Calculated properties

Within r²SCAN, CuSbTe3 (Cmc2_1, #36) is found to have a volume of 31.3 Å³ per atom. TaMo3 (Immm, #71) (-1% axial strain in the [001] direction) was studied in PET-OMAD-S (machine-learned potential), where its volume equals 15.8 Å³ per atom. HfRhAgSn (F-43m, #216) was studied in HISS, where its volume equals 17.7 Å³ per atom. BaLaMn2S5 (P4/mmm) was studied in LDA, where its volume equals 19.9 Å³ per atom. Pb3Si2C3 (Fmm2, #42) was studied in r²SCAN, where its volume equals 19.7 Å³ per atom. ordered W0.25Mo0.75Se0.75Te1.25 (P3m1, #156) (under biaxial strain of -1.5% in the (0001) plane) was studied in rev-vdW-DF2, where its volume equals 22.9 Å³ per atom. ordered Ti0.75Hf0.25C (Cmmm, #65) was studied in GGA-PBEsol, where its volume equals 10.6 Å³ per atom. Zr2In (Cmcm, #63) was studied in r²SCAN, where its volume equals 22.5 Å³ per atom. Within GGA-PBEsol, AuCu5Sn6 (P-3m1) is found to have a volume of 19.0 Å³ per atom. Within GGA-PBEsol, CuCo5 (Cmmm, #65) (under biaxial strain of +0.75% in the (100) plane) is found to have a volume of 10.6 Å³ per atom. Nb3MoAl2B2 (P3m1, #156) was studied in r²SCAN, where its volume equals 14.9 Å³ per atom. Sr2FeIr4Ge3 (P-4m2) (-0.75% uniaxial strain along [110]) was studied in PET-OMat-S (machine-learned potential), where its volume equals 18.9 Å³ per atom.